Computed values

Task: estimate the CCSD(T)//ωB97X-D3(BJ) result for the homogeneous gas reaction in which MoO₂F₂ and SiH₂Cl₂ swap ligands to yield MoO₂ClF and SiH₂ClF (remark: not checked against measurements).
Answer: enthalpy change from reactants to products at 298 K -54.6 kJ/mol

Q: What does a collision-limit estimate on CCSD(T)//PBE0-D3(BJ) give for the gas-phase reaction LaCp2(NiPr2) → LaCp2 + NiPr2 (remark: not checked against measurements; a large T1 diagnostic)?
A: The upper bound on log10(k∞/s⁻¹) at 200 °C is -19.9, the upper bound on log10(k∞/s⁻¹) at 300 °C is -13.0 and the upper bound on log10(k∞/s⁻¹) at 400 °C is -8.1.

Q: What does DD-PBE0 give for amorphous indium zinc oxide (1:1 In:Zn) with one O replaced by N (on O site, pre-defect bond distances to Zn/In/In = 1.95/2.05/2.11 Å) (remark: a learned potential made the glass; not checked against measurements, and a related check on crystals missed; one site in one model)?
A: The transition level ε(+1/−1) measured down from the CBM is 0.53 eV and the transition level ε(+1/−1) measured from the VBM is 2.23 eV.

Task: estimate the RPBE//rev-vdW-DF2 result for the NO adsorbate on Cu(111) (remark: the same calculation in rev-vdW-DF2 missed its lab check on binding energies).
Answer: Gibbs free energy change on adsorption (harmonic) at 200 °C and 10 Pa 0.53 eV, Gibbs free energy change on adsorption (harmonic) at 300 °C and 10 Pa 0.77 eV and Gibbs free energy change on adsorption (harmonic) at 400 °C and 10 Pa 1.01 eV

Q: What does RPBE//r²SCAN+rVV10 give for the reaction N(surface) + H2O(g) + 1/2 H2(g) → O(surface) + NH3(g) on initially pristine TiN (100), with 1.4 N per nm² replaced by O (0.71 nm² surface cell) (remark: not checked against measurements)?
A: The cumulative average reaction energy up to this coverage, starting from zero is -0.53 eV.

Q: What does r²SCAN ΔSCF on r²SCAN+rVV10 geometries give for a C atom (bonded to H, N and C, and to Hf of the surface) of intact adsorbed pyrrole on hydroxylated monoclinic HfO₂ (-111) facet with 2.3 terminal OH and 2.3 μ-OH groups per nm² (0.76 nm⁻² coverage) (remark: its lab check passed, but had no case like this)?
A: The binding energy Eb of the carbon 1s level with respect to the vacuum level of the surface without adsorbates (calibrated to one measured line) is 290.16 eV.

Task: estimate the optB88-vdW//rev-vdW-DF2 result for an adlayer of MoCp on Si-terminated tetragonal MoSi2(112) (surface cell area 1.65 nm²) (remark: not checked against measurements).
Answer: average formation energy per adsorbate at a coverage of 0.6 nm⁻², relative to bulk Mo and gas-phase CH₄ and H₂ 3.46 eV, average formation energy per adsorbate at a coverage of 1.2 nm⁻², relative to bulk Mo and gas-phase CH₄ and H₂ 3.39 eV, average formation energy per adsorbate at a coverage of 1.8 nm⁻², relative to bulk Mo and gas-phase CH₄ and H₂ 3.43 eV, average formation energy per adsorbate at a coverage of 2.4 nm⁻², relative to bulk Mo and gas-phase CH₄ and H₂ 3.45 eV, average formation energy per adsorbate at a coverage of 3.0 nm⁻², relative to bulk Mo and gas-phase CH₄ and H₂ 3.69 eV and average formation energy per adsorbate at a coverage of 3.6 nm⁻², relative to bulk Mo and gas-phase CH₄ and H₂ 3.94 eV

Q: What does r2SCAN meta-GGA give for F at the (11-21)[1-100] symmetric tilt grain boundary in hcp Ru (substituting for Ru, 2.39 solute atoms per nm²) (remark: the solute changed the boundary's structure)?
A: The minimum F–Ru separation is 2.23 Å, the q_Bader(F solute) is -0.71 e and the expansion normal to the boundary relative to the clean boundary is -0.05 Å.

Q: What does DFT-LDA give for perovskite BaTiO3 ((110) film at 0% biaxial strain, space group R3m, pseudocubic axes a ≤ b, single domain at 0 K and fixed strain) (remark: the same calculation in r2SCAN+rVV10 missed its lab check; seems to include a switch that may be irreversible; the cell is polar, so this may be a frozen ferroelectric's response; r2SCAN+rVV10 missed a lab check of how strain shifts anatase's soft mode)?
A: The induced polarization along the film normal at E = 1 MV/cm (softer bias polarity) is 52.53 μC/cm2 and the energy stored per unit volume at a through-thickness field of 1 MV/cm of the softer polarity is 3.77 J/cm³.

Task: estimate the RPBE result for a single Mo adatom on Al(110) (remark: the same calculation in r2SCAN+rVV10 missed its lab check on metal adatoms; the adatom is metastable, as it's lower once it enters or rearranges the surface).
Answer: E_ads (vs. isolated atom, negative = bound) -4.309 eV

Task: estimate the r2SCAN meta-GGA result for a Ga atom (with a share of the trapped electrons; neighbours O at 1.87, 1.89 and 1.94 Å; nearest metal In at 2.95 Å; 1.7 Å from the defect) at an O vacancy (charge 0; the missing O was bonded to 1 In, 1 Ga and 1 Zn; nearest metals In at 1.7 Å, Ga at 1.7 Å, Zn at 2.4 Å, Ga at 3.0 Å and Zn at 3.7 Å) in low-density amorphous InGaZnO₄ (4.75 g/cm³) (remark: a learned potential made the glass).
Answer: change in s-orbital occupation in the atomic sphere relative to the same atom in the defect-free structure 0.07

Q: What does r²SCAN + a Boltzmann size-effect model give for AlTa₂C MAX phase in #194 (single-crystalline, (11-20) top surface, I ∥ [1-100], specularity parameter p = 0 at all surfaces) (remark: not checked against measurements; its bulk resistivity comes from a calculation that missed its lab check)?
A: The 295 K resistivity of a square nanowire, 5 nm × 5 nm cross-section is 26.9 uOhm cm, the 295 K resistivity of a square nanowire, 10 nm × 10 nm cross-section is 18.2 uOhm cm and the 295 K resistivity of a square nanowire, 20 nm × 20 nm cross-section is 13.7 uOhm cm.

Task: estimate the r²SCAN with HSE06 band edges + a polaron self-interaction correction result for F on O's site in HfZrO4 in Cmmm (on the 4g site with 1 Hf + 2 Zr neighbours at a mean 2.10 Å, in the growth that favours it most, with chemical potentials relative to the elements of -4.97 eV for F and -5.42 eV for O) (remark: the host itself is unstable; the chemical potentials are unsure; not checked against measurements).
Answer: ΔEf(q = 0) with the Fermi energy at the VBM 0.60 eV

Task: estimate the RPBE-D3//r²SCAN+rVV10 result for Hf(NMe2)4 adsorbed on 4H-SiC(0001), with one OH on each top Si atom (coverage 1.02 per nm², reacted: HfC8H25N4 (with H from the surface, on O)) (remark: not checked against measurements; an idealized termination; other products may be lower).
Answer: adsorption energy with surface reaction, referenced to the gas-phase molecule (exothermic negative) -1.35 eV

Q: What does rev-vdW-DF2 give for SiBrI₂* → SiBrI* + I* on the Si-terminated C54-TiSi₂(111) surface (remark: not checked against measurements)?
A: The reaction energy for separately adsorbed reactants and products is -0.19 eV.

Q: What does r²SCAN+rVV10 give for polar orthorhombic (Pca21) Hf0.5Zr0.5O2 with Gd on 6.25% of the cation sites and compensating vacancies on 1.56% of the O sites ((111) film at -1% biaxial strain, one quasi-random Hf15Zr15Gd2O63 cell, single domain, axis 1 the long one and 3 along the polarization as counted from fluorite)?
A: The frozen-ion piezoelectric stress coefficient e33 is 0.60 C/m², the e33 (internal-strain contribution) is -2.23 C/m² and the clamped-ion elastic constant C33 is 438 GPa.

Task: estimate the r2SCAN meta-GGA result for an As-on-Zn substitution in wurtzite ZnO (most stable configuration of each charge state) (remark: not checked against measurements).
Answer: relaxation volume in charge state +1 with the Fermi level at the valence band maximum 7.6 Å^3, V_rel (q = +1, EF = CBM) 9.2 Å^3, rate of change of the formation energy with equibiaxial tensile strain in (001), charge +1, Fermi level at the top of the valence band -8 meV/% and strain coefficient of the formation energy for uniaxial stress along [100], tension positive, charge state q = +1, EF = VBM -2 meV/%

Q: What does PBE0-D3(BJ)//ωB97X-D3(BJ) give for the gas-phase dissociative ionization e⁻ + W(CO)4(SMe2) → W(CO)3(SMe2)⁺ + CO + 2 e⁻ (remark: not checked against measurements)?
A: The 0 K thermochemical threshold energy is 9.27 eV.

Task: estimate the rev-vdW-DF2 on r²SCAN+rVV10 geometries result for one CO molecule in standard-density a-SiO₂ network prepared by the bond-switch technique (one amorphous cell, at its Si8O8 ring bottleneck, nearest atom 2.01 Å from the center in the gas-free matrix, minimum penetrant–matrix distance C–O 2.48 Å) (remark: not checked against measurements; the glass is a bond-switching model).
Answer: bottleneck energy of the easiest permeation path through the glass, relative to the permeant in vacuum 1.01 eV and overall diffusion barrier along the optimal minimum-energy path (MEP) through the glass, referenced to the lowest-energy site 1.27 eV

Q: What does HSE06 ΔSCF give for an O atom (bonded to 2 Hf at 2.05 to 2.09 Å and 1 La at 2.25 Å; bonded to the added La; 2.0 Å into the monoclinic HfO2 from the interface) at an O vacancy with 2 La in place of 2 Hf beside it (charge 0; 0.9 Å into the monoclinic HfO2 from the interface) in a stack of monoclinic HfO2(001) on amorphous SiO2 (remark: atoms' shifts narrowly missed their lab check; one small model of the interface; includes a wider rearrangement of the stack)?
A: The O 1s chemical shift relative to the same atom in the absence of the defect is -0.06 eV.

Q: What does r2SCAN meta-GGA give for a Mo(110)/a-Al₂O₃/Mo(110) sandwich structure (heterointerface 1) (remark: one small model of the interface)?
A: The electrode/dielectric interfacial bond density, Mo (electrode) to Al (oxide) is 9.8 per nm², the mean length of Mo-Al bonds joining the electrode to the oxide is 2.82 Å, the electrode/dielectric interfacial bond density, Mo (electrode) to O (oxide) is 15.1 per nm² and the mean length of Mo-O bonds joining the electrode to the oxide is 2.21 Å.

Task: estimate the rev-vdW-DF2 on r²SCAN+rVV10 geometries result for the reaction Al-O + NH3 → Al-NH2 + H-O of one molecule with one Al-O bond in amorphous HfAl2O5 (lowest found in a search over such bonds) (remark: barely checked against measurements; a learned potential made the glass; probably about 0.2 eV too low, to judge by coupled cluster on molecules; the search is unsure in glasses with a metal; includes a lasting rearrangement of the glass).
Answer: TS energy (relative to the isolated molecule and bare glass) 0.89 eV

Q: What does B3LYP-D4/C-PCM give for the intermediate in the aqueous oxidation of the Si-Si bond of Si(OH)3-SiH3 (a cluster model of silicon) by HO2⁻ (3 further explicit waters, etchant at 1 mol/L, multistep oxidation; at this point: adduct)?
A: The Si–Si distance to the leaving group is 2.372 Å.

Q: What does r2SCAN meta-GGA give for an In atom (bonded to 5 O; to 6 O without the defect; 2.25 Å from the defect) at an O vacancy (charge +2; the missing O was bonded to 4 In; nearest metals In at 1.8 Å, In at 2.2 Å, In at 2.2 Å, In at 2.8 Å and In at 3.6 Å) in In-Ga-Zn oxide (amorphous, 5:1:6 metal atomic ratio) (remark: such values missed their lab check, which had only other elements; a learned potential made the glass; includes a lasting rearrangement of the glass)?
A: The ¹¹⁵In nuclear quadrupole coupling constant (C_Q) is 169 MHz and the asymmetry parameter of the nuclear quadrupole interaction is 0.18.